{"formula": "Be3HgTe4", "sg": "P-43m", "case": "biaxially strained by +3% in the (110) plane, cell otherwise fixed", "xc": "GGA-PBEsol", "energy difference ΔE with respect to the unstrained lattice [meV per atom]": 17.27, "average in-plane normal stress (+ tensile, − compressive) [GPa]": 3.481}